Simulation summary

Task: estimate the HSE06 + transition-state theory with r2SCAN prefactors result for an O vacancy in amorphous In2O3 (180-atom sample no. 7) (remark: a learned potential made the glass; not checked against measurements; corrected for the glass's own relaxation).
Answer: log10 D_0 (cm²/s), q = +2, 100–400 °C 0.4

Task: estimate the HSE06 (relaxed in HSE06) + transition-state theory with r2SCAN prefactors result for interstitial hydrogen in amorphous InGaZnO4 quenched at 270 K/ps (168-atom model no. 7) (remark: a learned potential made the glass; the activation energy is too high, to judge by measurements).
Answer: log10 D_0 (cm²/s), q = +1, 100–400 °C -0.9

Task: estimate the DD-PBE0 + transition-state theory with r2SCAN prefactors result for H interstitial in amorphous In-Zn-O (In:Zn = 1:2) (156-atom model no. 2) (remark: a learned potential made the glass; the activation energy is too high, to judge by measurements; corrected for the glass's own relaxation).
Answer: log10 D_0 (cm²/s), q = +1, 100–400 °C -1.1